First-principles data

Calculations on La(i)^{×} in La3SeO3 (R-3, rhombohedral) (28-atom supercell) with r²SCAN (remark: doubtful: the moment doesn't fit the electron count, so bands are partly filled on this k-mesh) yield a computed widest gap near the Fermi level of 1.998 eV and a computed gap between filled and empty levels of 0.000 eV. Calculations on the (10-10) surface plane of RbFeMo2O8 (rubidium iron molybdate) (P-3, trigonal) (14.8 Å thick) with r²SCAN (remark: not the ground state) yield an electron affinity of 4.88 eV. With PBEsol, we obtain for Cu2GeS3 (Cmc21) a shear modulus (Hill average) of 36.47 GPa, a Young's modulus (Hill average) of 95.81 GPa, a Poisson's ratio (Hill average) of 0.314, a longitudinal speed of sound in a polycrystal of 5.419 km/s and a transverse speed of sound in a polycrystal of 2.824 km/s. In experiments on Cu2GeS3 (high-temperature cubic, F-43m), the longitudinal speed of sound is 5.66 km/s (polycrystal, ultrasonic). With r2SCAN+rVV10, we obtain for ordered Mn2Ga0.5Al2.5(100) (C2/m, monoclinic) (11.8 Å thick) (remark: doubtful: it includes the strain energy of another functional's geometry) a surface energy of 1.90 J/m2. Calculations on Y(La) in SrLaNiO4 (Cmcm, orthorhombic) (1 out of 4) with HISS (remark: doubtful: the cell isn't fully relaxed) yield a density of states within about 0.4 eV of the Fermi level of 0.000 states/eV per atom, a net spin moment of the cell of 4 μB and a largest spin moment on one atom of 1.678 μB. With PBEsol, we obtain for Mo(i)^{×} in SrMo2Si2C (P4/mmm, tetragonal) (24-atom supercell, elemental reference states) a defect formation energy of 4.22 eV. With r²SCAN, we obtain for the (110) surface of MgNbPt2 (P4/mmm) (6.1 Å film) a work function of 4.40 eV. With r2SCAN+D3(BJ)-ATM, we obtain for Zn(Mg)^{×} in ordered Mg0.2Zn0.8 (C2/m, monoclinic) (supercell size: 30 atoms, chemical potential limit: Zn-rich) a defect formation energy of 0.26 eV. Calculations on Na(Ni) in Ni2SiO4 (dinickel orthosilicate) (Fd-3m, cubic) (1 out of 16) with HSE06 (remark: doubtful: it includes the strain energy of another functional's geometry) yield a substitution energy of 2.14 eV. Calculations on YTlGeBr6(11-20) (P312, trigonal) (7.2 Å thick) with r²SCAN yield a surface energy of 0.14 J/m2. Calculations on La3Ni3Au3Sn5Sb (P1, triclinic) (pair in the close arrangement) with HSE06 (remark: doubtful: it includes the strain energy of another functional's geometry) yield an interaction energy of the pair (negative for attraction) of 0.039 eV. With PBEsol, we obtain for Pd8Si2S(110) (C2/m, monoclinic) (7.6 Å thick) a computed band gap of 0.00 eV. With PBEsol, we obtain for Fe substituting for Al in AlSb (F-43m) (1 in 27) (remark: doubtful: the moment doesn't fit the electron count, so bands are partly filled on this k-mesh) a net spin moment of the cell of 4.25 μB and a largest spin moment on one atom of 3.156 μB. With HSE12s, we obtain for Mg2C3 (Pnnm) a computed band gap of 2.41 eV. With PET-MAD-S 1.6 (machine-learned potential), we obtain for SrMgAu2Ge2 (P-3m1, trigonal) a shear modulus (Hill average) of 23.72 GPa, a Young's modulus (Hill average) of 63.66 GPa, an elastic constant C11 of 147.7 GPa, an elastic constant C12 of 67.80 GPa, an elastic constant C13 of 40.16 GPa and an elastic constant C33 of 69.95 GPa. Calculations on the (110) surface of WFe2Al (P4/mmm) (4.0 Å film) with EAM (force field) yield a surface energy of 2.01 J/m2. Calculations on Ga(Al) in Sr3HfAl2O9 (P-3m1, trigonal) (Ga doping level: 16.7%) with HSE06 yield a density of states within about 0.4 eV of the Fermi level of 0.419 states/eV per atom. Calculations on IrAu2Zn5 (I4/mmm, tetragonal) with MACE-MPA-0 (machine-learned potential) yield a volume of 15.0 Å³/atom. With PBEsol, we obtain for V substituting for In in TiAl3-type Pd3In (I4/mmm) (1 in 8) (remark: doubtful) a net spin moment of the cell of 1.126 μB. Calculations on CaIn2SnTe4 (P2/m, monoclinic) with r²SCAN yield a lattice constant a of 7.734 Å, a lattice constant b of 4.416 Å and a lattice constant c of 7.822 Å. Calculations on a substitutional vanadium impurity at the W site in Mg3WN4 (Pmn2_1, orthorhombic) (1 out of 4) with LAK yield a net spin moment of the cell of 1 μB and a largest spin moment on one atom of 0.228 μB. Calculations on the (100) surface of HfAg3 (P4/nmm) (9.6 Å film) with r2SCAN+rVV10+SOC yield a work function of 3.80 eV. Calculations on V(Sc)^{×} (8-fold site) in Sc3HfCo4 (Pmmm, orthorhombic) (32-atom supercell) with PBEsol yield a density of states within about 0.4 eV of the Fermi level of 0.628 states/eV per atom, a net spin moment of the cell of 0.000 μB and a largest spin moment on one atom of 0.000 μB. Calculations on a sheet of BiSbTe3 (Pmn21) (2 layers) with r2SCAN+D4 yield an ionization energy of 4.98 eV. Calculations on Li(Zn) in Ag2ZnI4 (silver zinc iodide) (Pmn2_1, orthorhombic) (1 out of 4) with r²SCAN yield a lattice constant a of 8.984 Å, a lattice constant b of 7.707 Å, a lattice constant c of 7.328 Å, a mean distance from the doped site to its 4 nearest neighbours of 2.745 Å and a change in volume per atom of -1.003 %. With TM, we obtain for a neutral Rb interstitial in Rb2UO4 (I4/mmm) (35-atom cell) a net spin moment of the cell of 1 μB and a largest spin moment on one atom of 0.222 μB. Calculations on Te substituting for Cu in SrCu2O2 (I41/amd) (1 in 12) with r2SCAN+rVV10 (remark: doubtful: it includes the strain energy of another functional's geometry) yield a substitution energy of 0.91 eV. With r²SCAN, we obtain for V(Ag)^{×} (site 2 of 3) in Pt2Ag3 (P2/m, monoclinic) (supercell size: 30 atoms, chemical potential limit: Pt-rich) a defect formation energy of 1.05 eV. Calculations on Pt2Pd2Sn(001) (C2/m, monoclinic) (13.3 Å thick) with rev-vdW-DF2 yield a density of states within about 0.2 eV of the Fermi level of 0.781 states/eV per atom. With SCAN, we obtain for NaY3SiS7 (P6_3, hexagonal) a computed widest gap near the Fermi level of 2.551 eV and a computed gap between filled and empty levels of 2.551 eV. With r²SCAN, we obtain for As(N) in In6NP5 (P3m1, trigonal) (1 out of 4) a substitution energy of -2.05 eV. Calculations on the (100) surface of BeCdSe2 (Pmn21) (11.7 Å film) with HISS yield an electron affinity of 3.35 eV.